Calculated properties

* bare Mo(110) versus amorphous HfO2 with 6.7 OH per nm², initial uptake of MoCl5 after the inhibitor pyridine (100 Pa; a layer with a one-molecule gap in each cell wherever it stays), precursor at 10 Pa: transition-state theory on rev-vdW-DF2//r2SCAN+rVV10 (no better than guessing on published processes) (remark: this method missed its lab check on sticking probabilities; first steps on ideal surfaces, not a film's selectivity; one patch of a glass that a learned potential made; the limits are for a further step that takes 1 s or no time; this approach missed its lab check on selectivity; uptake on HfO2 may be too high; uptake on Mo(110) may be too high) lower bound on log10 of the ratio of uptake rates, Mo(110) to HfO2, at 550 °C -3.0, upper bound of log_10(r_Mo(110)/r_HfO2), r = uptake rate, at 550 °C 0.0